r²SCAN+rVV10 run on hydroxylated m-HfO2(-111) surface (OH coverage: 2.3 nm⁻² terminal, 2.3 nm⁻² bridging), band of the C-C stretch of CH bonded to two C (mixed with the bend of CH bonded to two C; the highest in wavenumber of 3 such; 2 modes per cell) at the reacting site after the step OH* + aniline → NHPh* + H2O, cell area 1.3 nm² (remark: not checked against measurements; the product may have lower forms) finished: out-of-plane IR intensity per cell = 23 km/mol
rev-vdW-DF2 on r²SCAN+rVV10 geometries run on hydrogenated amorphous silicon carbonitride (SiCN:H) with 39% H (modelled as Si36N22C28H54), reaction Si-C + HF → Si-F + H-C of one molecule with one Si-C bond, at one 1.87 Å bond picked for a low transition state, with the attacked Si bonded to 4 C, and the leaving C to 1 H and 3 Si at angles of 85°, 104° and 123° to the bond (remark: barely checked against measurements; the glass is a bond-switching model; probably about 0.2 eV too low, to judge by coupled cluster on molecules) finished: ΔE‡ (relative to the separated gas molecule and glass) = 0.53 eV, energy barrier relative to the most stable pre-reaction complex at the bond = 1.08 eV
RPBE-D3//r²SCAN+rVV10 run on atomic H adsorbed on hydroxylated tetragonal SrTiO3(001), SrO-ended, with 3.3 OH that bridge two Sr and 3.3 lattice OH per nm², coverage 0.83 per nm² (remark: not checked against measurements; a self-trapped state could be lower; the gap nearly closes, so it's sensitive to the cell and method; the real surface's reconstruction is left out; the surface is metastable, as it has a lower form) finished: energy of adsorption, negative when adsorption is favorable = -2.55 eV, adsorption energy relative to ½ H2 = -0.26 eV
HSE06 (partly with r²SCAN force constants) + T-matrix and Boltzmann transport run on 3C-SiC in F-43m, Mn on C's site, charge +1, 2 unpaired electrons, Mn relaxed off the site, like an interstitial beside a vacancy, no free-carrier scattering (remark: the same calculation in r2SCAN missed its lab check on dopants that give free carriers; the defect's scattering is probably a little low; leaves out scattering by the defect's spin or reorientation; may not be converged in the phonon mesh; from a small supercell, whose images affect the defect strongly) finished: κL at 300 K with 1 × 10¹⁷ defects/cm³ = 537 W/(m·K), lattice thermal conductivity κL (300 K, 1e18 defects/cm³) = 506 W/(m·K), lattice heat conductivity for 1 × 10¹⁹ defects per cubic centimeter at 300 K = 374 W/(m·K), phonon thermal conductivity at 300 K and a defect density of 1 × 10²⁰ cm⁻³ = 190 W/(m·K)
LDA run on antipolar orthorhombic (Pbca) Hf0.5Zr0.5O2 with Y on 6.25% of the cation sites and compensating vacancies on 1.56% of the O sites, clamped to the polar phase's (111) plane at 0% biaxial strain, in its own lowest orientation, one quasi-random Hf15Zr15Y2O63 cell (remark: not checked against measurements) finished: theoretical bandgap (counting any defect levels) = 3.5 eV
HSE06 run on SH occupying one Se site in an unsupported 1T-phase PtSe2 monolayer (remark: such sites, shapes and spins missed their lab check) finished: total magnetic moment (spin only) in charge state +1 = 0.0 Bohr magnetons, total magnetic moment (spin only) in charge state 0 = 1 Bohr magnetons, total magnetic moment (spin only) in charge state -1 = 0.0 Bohr magnetons
PBE0-D3(BJ)//ωB97X-D3(BJ) run on gaseous ZrF2(NMe2)2, name: bis(dimethylamido)difluorozirconium (remark: not checked against measurements; the ion is at best metastable) finished: VDE of the anion = 1.17 eV
RPBE ΔSCF on r²SCAN+rVV10 geometries run on gaseous tetraethyltin (SnEt4), Sn atom (bonded to 4 C), molecule in vacuo finished: core-level Sn 3d5/2 binding-energy shift (relative to Sn bonded to 4 C in gaseous SnMe4) = -0.46 eV
HSE06 run on tetragonal (P42/nmc) Hf0.5Zr0.5O2 with La on 12.5% of the cation sites and Ta on 12.5% of the cation sites, stress-free, one quasi-random Hf12Zr12La4Ta4O64 cell (remark: not checked against measurements; the tetragonal cell is distorted, and is tetragonal only on average) finished: average high-frequency dielectric constant ε∞ = 4.53
scalar-relativistic Hartree-Fock run on free pair of neutral phosphorus and gold atoms, lowest-energy state found, with respect to the isolated atoms (remark: not checked against measurements) finished: interatomic potential at 1.2 Å = 52.53 eV, interatomic potential at 1.3 Å = 33.31 eV, interatomic potential at 1.4 Å = 21.02 eV, interatomic potential at 1.5 Å = 13.05 eV, interatomic potential at 1.6 Å = 7.849 eV, interatomic potential at 1.8 Å = 2.286 eV
TASK on r²SCAN geometries run on heavily doped GaAs (F-43m) with 3.12% substitution of Ga by Mg ([Mg] = 6.9×10²⁰ cm⁻³), neutral dopants in a periodic supercell, undoped r2SCAN lattice parameters, without SOC (remark: not checked against measurements) finished: distance of the Fermi level below the top of the valence band when as many holes are added to the undoped host's rigid bands = 0.236 eV, D(EF) for rigid bands of the pure host at matched hole density = 4.6e+21 per eV per cm³
r²SCAN+rVV10//rev-vdW-DF2 run on cyclo[C(CCH2)CCCHCH]* on Ni/Si-terminated NiSi(111) (remark: the same calculation in rev-vdW-DF2 missed its lab check) finished: formation energy with CH4(g) and H2(g) as reference states = 8.70 eV